* Ta2AuZn (space group P4mm): r2SCAN average atomic basin volume of tantalum from Bader analysis 17.0 Å^3, average atomic basin volume of gold from Bader analysis 19.3 Å^3, average atomic basin volume of zinc from Bader analysis 13.7 Å^3